Computed values

NbMoW2Se8 (Pmm2) by PET-OMat-S (machine-learned potential) (remark: doubtful: it includes the strain energy of another functional's geometry) => enthalpy of mixing ΔH_mix from the Pmm2 end members NbW3Se8 and NbMo3Se8 4.250 meV/atom